DFT results

Na3BaSr2P3 [Amm2] by DFT-PBE => E_f -0.80 eV per atom
LiCo3Fe3Si3Ge [R3m] by PET-OMat-S (machine-learned potential) => E_f -0.33 eV per atom
YAlO3 [Imma] by DFT-PBEsol => E_f -3.58 eV per atom; vs experiment: YAlO3 (perovskite, Pnma): formation enthalpy = -1813.4 kJ/mol (298 K)
SnPtS2Se2 [Imm2] by DFT-PBE => E_f -0.38 eV per atom
LaAlO3 [I4/mcm] by MACE-MPA-0 (machine-learned potential) => E_f -3.46 eV per atom; vs experiment: LaAlO3 (perovskite, R-3c): formation enthalpy = -1801.6 kJ/mol (298 K)
WSiC2 [Pmn21] by DFT-PBE (remark: doubtful: it includes the strain energy of another functional's geometry) => E_f 0.33 eV per atom
MoSi2-type Hf2Cu [I4/mmm] by DFT-PBEsol => E_f -0.16 eV per atom
Sn2Si3Ge5 [Cm] by PET-OMat-S (machine-learned potential) => E_f 0.06 eV per atom
Ti2V2SiGe3 [Fmm2] by TPSS (remark: doubtful: it includes the strain energy of another functional's geometry) => E_f -0.39 eV per atom
RuMnO4 [Cmmm] by DFT-PBE (remark: doubtful) => E_f -1.36 eV per atom
Cd5Zn3S4Se4 [Cm] by MACE-MPA-0 (machine-learned potential) => E_f -0.65 eV per atom
FeCoSi4 [R-3m] by SevenNet-l3i5 (machine-learned potential) => E_f -0.46 eV per atom